With hybrid DFT (HSE06), we obtain for the Cl-Y pair (Cl(O)–Y(Al)) in corundum (aluminium oxide) (charge +2, spin 1/2, about C1 symmetry, nucleus: O with 3 Al at 1.87 to 2.00 Å, with the most spin) a spin-up minus spin-down p occupation in the atom's PAW sphere of 0.568 electrons. With hybrid DFT (HSE06), we obtain for Y substituting for Zr (Y(Zr)) in ordered Hf₀.₅Zr₀.₅O₂ in Pc (polar orthorhombic phase, Hf and Zr in alternate (001) planes, charge +1, spin 1, about C1 symmetry, nucleus: O with 2 Hf at 2.08 to 2.13 Å, 1 Zr at 2.20 Å and 1 Y at 3.04 Å, 4.61 Å from the atom with the most spin) (remark: a lower, rearranged state exists) a spin-up minus spin-down p occupation in the atom's PAW sphere of 0.041 electrons. Calculations on the Si-vacancy pair (Si(B)–V(B)) in hexagonal boron nitride (at the measured lattice, charge -3, spin 1/2, about C1 symmetry, nucleus: N with 2 B at 1.38 to 1.39 Å, 2.56 Å from the atom with the most spin) with hybrid DFT (HSE06) yield a spin-up minus spin-down p occupation in the atom's PAW sphere of 0.011 electrons. Calculations on the In-Zr pair (In(Hf)–Zr(Hf)) in m-hafnium dioxide (charge +1, spin 1, about C1 symmetry, nucleus: O with 1 Zr at 2.15 Å, 1 In at 2.20 Å and 1 Hf at 2.28 Å, with the most spin) with hybrid DFT (HSE06) yield a spin-up minus spin-down p occupation in the atom's PAW sphere of 0.674 electrons.